Computed values

PET-OMat-S (machine-learned potential) gives Nb$_{3}$Ni [Pm$\bar{3}$n, No. 223] a volume of 16.6 Å³ per atom.

DFT (r2SCAN) gives tetragonal intermetallic TaNbCu3Ti3 [No. 99] a volume of 15.2 Å³ per atom.

DFT (r2SCAN) predicts that Cd$_{2}$MgCaSe$_{4}$ [P2/m, No. 10] has a volume of 23.2 Å³ per atom.

PET-OMAD-S (machine-learned potential) gives HfInN$_{2}$ [P4/mmm, No. 123] a shear modulus (Hill average) of 90.76 GPa, a Young's modulus (Hill average) of 237.5 GPa, a highest zone-centre vibration of the computed cell of 506.3 cm⁻¹, an energy of mixing from HfN and InN in the Fm-3m structure of 162.1 meV/atom, a Poisson's ratio (Hill average) of 0.308 and a longitudinal speed of sound in a polycrystal of 5.470 km/s.